First-principles data

* Sr2GeO4 (I4/mmm): r²SCAN calculated electronic band gap 3.44 eV
* intermetallic TiV2Ir (F-43m), neutral Ir monovacancy (v_Ir), 32-atom cell: vdW-DF2 DOS within ~0.4 eV of EF 1.091 states/eV per atom, spin polarization P close to the Fermi level -1.56 %, total magnetization of the cell 1.2 μB, largest local magnetic moment (spin contribution) 0.915 μB
* Ca2TiGeO6 (I4/m): PBEsol (remark: doubtful) directional harmonic mean hole mass ⟨1/mh*⟩⁻¹ 1.751 m₀
* WSnS2Te2 (Cm), free-standing 2D crystal, 2 layers: HSE06 DOS within ~0.2 eV of EF 0.276 states/eV per atom
* intermetallic TaNbCo3Al3 (P4mm), neutral Al monovacancy (VAl) (12-fold site), 32-atom cell: HSE06 DOS within ~0.4 eV of EF 0.417 states/eV per atom, spin polarization P close to the Fermi level -2.86 %, total magnetization of the cell 18.76 μB, largest local magnetic moment (spin contribution) 1.960 μB
* AuSe6Br2 (P-1), neutral antisite Se on the Br sublattice (SeBr), 27-atom cell, from the pure elements: LDA (remark: doubtful: it includes the strain energy of another functional's geometry) formation energy 1.25 eV
* WNiSi (Pnma), (001) surface, 10.4 Å film: r²SCAN specific surface energy 2.76 J/m²
* calcium zirconium iridium silicide CaZrIr4Si4 (P4/mmm), Pt on the Ir site (PtIr), 1 in 12: rev-vdW-DF2 (remark: doubtful: it includes the strain energy of another functional's geometry) ΔE_sub 0.05 eV